{"compound": "barium cadmium phosphide (Ba2CdP2)", "space_group": "No. 36", "system": "(100) surface, slab thickness = 4.4 Å", "method": "optPBE-vdW", "remark": "doubtful: it includes the strain energy of another functional's geometry", "E_surf [J/m2]": 0.66}
{"compound": "scandium indium zinc selenide (ScInZnSe3)", "space_group": "No. 11", "system": "(100) surface, slab thickness = 14.6 Å", "method": "PBEsol", "ionization potential (IP) [eV]": 4.88}
{"compound": "CdZnHgMgS4", "space_group": "No. 8", "method": "PBEsol", "formation energy [eV atom⁻¹]": -0.74}
{"compound": "intermetallic Ta8CaPd7", "space_group": "No. 8", "system": "dopants on nearby sites", "method": "r2SCAN", "shortest Ca···Ca pair distance d_min [Å]": 2.950}
{"compound": "Ba3SiO5", "space_group": "No. 140", "system": "Sr dopant on a Ba site (Sr_Ba) (8-fold site), 1 out of 12", "method": "r2SCAN", "ΔE_sub [eV]": -0.17}
{"compound": "MnAl12", "space_group": "Im-3", "system": "Nb substituting for Mn, 1 in 4", "method": "HSE06", "N(E) within ~0.4 eV of EF [states/eV per atom]": 0.254}
{"compound": "molybdenum phosphide (MoP2)", "space_group": "No. 36", "system": "(100) surface, slab thickness = 4.7 Å", "method": "PBEsol", "E_surf [J/m2]": 2.51}
{"compound": "intermetallic PdAuCuSn2", "system": "(11-20) slab, ca. 9 Å thick, in the ordered crystal's own setting, outermost Sn sites occupied by In", "method": "BEEF-vdW", "work function Φ [eV]": 4.63}